DFT results

hydroxylated (101) surface of α-cristobalite SiO2, 4.9 OH nm⁻², all single silanols, reaction O-ZnMe* + O3 → O-Zn(OOOMe)* (oxidant's insertion; following O-H* + ZnMe2 → O-ZnMe* + CH4; the grafted Zn is bonded to one O of the surface), 1.63 nm² simulation cell by r2SCAN+rVV10 (remark: not checked against measurements; a spin crossing wasn't calculated; its electronic state is in doubt; one determinant describes ozone poorly; the surface has already gained unpaired spins) -> barrier height referenced to the adsorbed state 0.17 eV, overall energy barrier (largest rise from any state to a later one) 0.17 eV
Si(100)-(2×1), with one Cl on each dimer atom, etch step (*Si)2(*SiCl)SiCl + Cl(g) → (*Si)(*SiCl)SiCl2 + *Si• (Cl• breaking the Si-Si back bond; biaxially strained by -2%), 1.14 nm² cell by RPBE//r2SCAN+rVV10 (remark: r2SCAN+rVV10 missed its lab check on barriers; a barrierless path may exist; a lower path may exist; semilocal DFT tends to lower or remove radicals' barriers; the saddle may be that of another motion) -> activation energy from the initial state 0.50 eV